Computed values

Rb2TlCeCl6 (P21/c, monoclinic) was studied in r2SCAN+U shifted to the HSE06 gap, where its refractive index at long wavelengths equals 1.60, its electronic permittivity equals 2.57, its refractive index at 589 nm equals 1.62, its birefringence at long wavelengths equals 0.008, its birefringence at 589 nm equals 0.009 and its Abbe number equals 52. Within r2SCAN shifted to the HSE06 gap, K3NaHf2S6 (C2/m) is found to have a refractive index at long wavelengths of 2.25, an electronic permittivity of 5.07, a refractive index at 589 nm of 2.39, a birefringence at long wavelengths of 0.106, a birefringence at 589 nm of 0.149 and a Abbe number of 12.